Compound, Case, Method, ∫(ρ↑ − ρ↓) dV over the atom's Voronoi cell [electrons]
β-SiC, "ruthenium substituting for silicon (Ru_Si), 3C polytype, charge +1, spin 1/2, about D2d symmetry, nucleus: Ru with 4 C at 1.96 Å, part of the defect and with the most spin", DD-PBE0 on HSE06 geometries, 0.674
m-HfO2, "lanthanum–tungsten complex (La_Hf–W_Hf), charge +2, spin 1/2, about C1 symmetry, nucleus: Hf with 7 O at 2.01 to 2.24 Å, 2.22 Å from the atom with the most spin", PBEsol on HSE06 geometries, -0.004